Calculated properties

| formula | space group | system | functional | remark | static εr |
|---|---|---|---|---|---|
| GeSiO4 | Cmmm | +2% uniaxial strain along [100], other dimensions held | DFT (PBEsol) | - | 13 |
| WMoS3Se | P3m1 | - | PBE+D3(BJ) | doubtful | 13 |